Relaxed structures from a DFT study of a free-standing 1.04 nm thick (0001) film of Pt2Al3 (P-3m1); 10 atomic layers, both faces Al-terminated and cut 0.97 Å above the next Pt layer

They can include metastable forms, forms that only their symmetry keeps from distorting, and reference structures, such as a clean host or a free molecule. Many lattices were held, and may come from another functional.

A bulk crystal (Pt2Al3), relaxed in r2SCAN with the lattice free:
{"group": "P-3m1", "cell": {"a": 4.208, "c": 5.189}, "sites": [["Al", "1a", 0, 0, 0], ["Al", "2d", "1/3", "2/3", 0.647], ["Pt", "2d", "1/3", "2/3", 0.1665]]}

A bulk crystal (Pt2Al3), relaxed in PBEsol with the lattice free:
{"group": "P-3m1", "cell": {"a": 4.204, "c": 5.182}, "sites": [["Al", "1a", 0, 0, 0], ["Al", "2d", "1/3", "2/3", 0.6466], ["Pt", "2d", "1/3", "2/3", 0.1647]]}

A bulk crystal (Pt2Al3), relaxed in RPBE with the lattice free:
{"group": "P-3m1", "cell": {"a": 4.263, "c": 5.26}, "sites": [["Al", "1a", 0, 0, 0], ["Al", "2d", "1/3", "2/3", 0.6469], ["Pt", "2d", "1/3", "2/3", 0.1674]]}

A film (6 Al and 4 Pt atoms), relaxed in PBEsol:
10
Lattice="4.2083 0 0 2.1041 3.6445 0 0 0 23.9" pbc="T T F"
Al 2.104 1.215 7.634
Pt 4.208 2.43 8.481
Al 0 0 9.3
Pt 2.104 1.215 10.25
Al 4.208 2.43 11.148
Al 2.104 1.215 12.752
Pt 4.208 2.43 13.65
Al 0 0 14.6
Pt 2.104 1.215 15.419
Al 4.208 2.43 16.266

A film (6 Al and 4 Pt atoms), relaxed in r2SCAN:
10
Lattice="4.2083 0 0 2.1041 3.6445 0 0 0 23.9" pbc="T T F"
Al 2.104 1.215 7.649
Pt 4.208 2.43 8.469
Al 0 0 9.285
Pt 2.104 1.215 10.261
Al 4.208 2.43 11.148
Al 2.104 1.215 12.752
Pt 4.208 2.43 13.639
Al 0 0 14.615
Pt 2.104 1.215 15.431
Al 4.208 2.43 16.251
